DFT results

Formula & Space group & System & Theory & Remark & Specific surface energy [J m⁻²] \\
\hline
cubic Zr6In2N(111) surface & Fm-3m, cubic & film thickness 15.4 Å & HSE & doubtful: it includes the strain energy of another functional's geometry & 1.70 \\